tetragonal Ni5Pd3 in #139, biaxial ε∥ = -1%, (001) plane by PBE → out-of-plane strain ε⊥ for the (001) orientation 1.292 %
tetragonal CuSiP2 in #122, biaxial ε∥ = +2.4%, (001) plane by PBE → out-of-plane strain ε⊥ for the (001) orientation -2.920 %
tetragonal Nb5Cu4Si4 in #87, biaxial ε∥ = +1%, (001) plane by PBE → out-of-plane strain ε⊥ for the (001) orientation -0.887 %
tetragonal Mn3Co3Sn2 in #115, biaxial ε∥ = -0.8%, (001) plane by PBEsol → out-of-plane strain ε⊥ for the (001) orientation 0.925 %
tetragonal CdHfAs2O8 in #119, biaxial ε∥ = -0.8%, (001) plane by PBEsol → out-of-plane strain ε⊥ for the (001) orientation 0.541 %
tetragonal V3C2F in #115, biaxial ε∥ = -1.2%, (001) plane by PBE → out-of-plane strain ε⊥ for the (001) orientation 0.910 %
tetragonal PbCdGeS4 in #82, biaxial ε∥ = +2.4%, (001) plane by PBEsol → out-of-plane strain ε⊥ for the (001) orientation -4.337 %
tetragonal ordered Ta0.25Nb0.75Co2 in #115, biaxial ε∥ = -1%, (001) plane by LDA → out-of-plane strain ε⊥ for the (001) orientation 1.000 %
tetragonal CoNiSi4 in #123, biaxial ε∥ = +1.5%, (001) plane by PBEsol → out-of-plane strain ε⊥ for the (001) orientation -1.617 %
tetragonal ordered Hf0.5Zr0.5O2 in #115, biaxial ε∥ = -1.2%, (001) plane by PBEsol → out-of-plane strain ε⊥ for the (001) orientation 0.548 %
chalcopyrite-type NaPN2, biaxial ε∥ = -1.6%, (001) plane by PBEsol → out-of-plane strain ε⊥ for the (001) orientation 2.026 %
tetragonal magnesium niobate (MgNb2O6) in #136, biaxial ε∥ = -0.5%, (001) plane by PBEsol → out-of-plane strain ε⊥ for the (001) orientation 0.330 %
tetragonal Fe2Ni in #139, biaxial ε∥ = +1.6%, (001) plane by PBE → out-of-plane strain ε⊥ for the (001) orientation -1.474 %
rutile tungsten dioxide in #136, biaxial ε∥ = +0.8%, (001) plane by PBEsol → out-of-plane strain ε⊥ for the (001) orientation -0.481 %
tetragonal LaYAl2O6 in #121, biaxial ε∥ = -0.8%, (001) plane by PBEsol → out-of-plane strain ε⊥ for the (001) orientation 0.598 %
CoPt2NiAl4 in I4mm, -1% biaxial strain in the (001) plane by PBEsol → out-of-plane strain ε⊥ for the (001) orientation 1.546 %
tetragonal sodium bismuth sulfide (NaBiS2) in #141, biaxial ε∥ = +1%, (001) plane by PBEsol → out-of-plane strain ε⊥ for the (001) orientation -0.399 %
tetragonal ReMn5Pt2 in #123, biaxial ε∥ = -1.5%, (001) plane by PBE → out-of-plane strain ε⊥ for the (001) orientation 1.164 %
famatinite Cu3SbS4 in I-42m, +0.75% biaxial strain in the (001) plane by r²SCAN → out-of-plane strain ε⊥ for the (001) orientation -0.991 %
α-stannous oxide in #129, biaxial ε∥ = -1.5%, (001) plane by rev-vdW-DF2 → out-of-plane strain ε⊥ for the (001) orientation 1.249 %
tetragonal barium iron tantalate (Ba2FeTaO6) in #123, biaxial ε∥ = +1.5%, (001) plane by PBE (remark: not the ground state) → out-of-plane strain ε⊥ for the (001) orientation -1.500 %
tetragonal CuGaSi in #129, biaxial ε∥ = -1.5%, (001) plane by PBE → out-of-plane strain ε⊥ for the (001) orientation 2.487 %
tetragonal ZrNbN2 in #123, biaxial ε∥ = -1.5%, (001) plane by PBEsol → out-of-plane strain ε⊥ for the (001) orientation 0.605 %
NiWNb2Mo4 in P4/mmm, +1.5% biaxial strain in the (001) plane by PBE → out-of-plane strain ε⊥ for the (001) orientation -1.426 %
tetragonal RhCuAl2 in #99, biaxial ε∥ = -2%, (001) plane by PBE (remark: doubtful) → out-of-plane strain ε⊥ for the (001) orientation 1.781 %
tetragonal lithium orthoantimonate (Li3SbO4) in #139, biaxial ε∥ = +1.6%, (001) plane by PBEsol → out-of-plane strain ε⊥ for the (001) orientation -1.384 %
SiGe in I-4m2, -1.6% biaxial strain in the (001) plane by PBEsol → out-of-plane strain ε⊥ for the (001) orientation 1.238 %
tetragonal WCrO6 in #123, biaxial ε∥ = -2%, (001) plane by r²SCAN → out-of-plane strain ε⊥ for the (001) orientation 0.442 %
tetragonal SrAgNiAs2 in #119, biaxial ε∥ = -1%, (001) plane by PBEsol → out-of-plane strain ε⊥ for the (001) orientation 1.416 %
Fe2Pt3Ni3 in P4mm, +2% biaxial strain in the (001) plane by PBEsol → out-of-plane strain ε⊥ for the (001) orientation -2.607 %
tetragonal CdSn3Cu2O6 in #99, biaxial ε∥ = -2.25%, (001) plane by PBE+D3(BJ) → out-of-plane strain ε⊥ for the (001) orientation 3.076 %
Ba2TiNbO6 in P4/mmm, +2% biaxial strain in the (001) plane by PBE → out-of-plane strain ε⊥ for the (001) orientation -1.208 %